First-principles data

CdHgSSe (P3m1), (11-20) surface, 6.3 Å film / HSEsol / computed smallest direct gap: 2.314 eV
CaY2Cu6 (P6/mmm, hexagonal), (10-10)-oriented surface, thickness t = 18.8 Å / HISS / computed band gap: 0.0 eV
Ba2CuO4 (I4/mmm, tetragonal), (001)-oriented surface, thickness t = 19.1 Å / DFT-r2SCAN (remark: doubtful) / surface energy: 0.4 J/m2
Ca2PtAu (Amm2), (010) surface, 5.8 Å film / DFT (LDA) / work function: 3.3 eV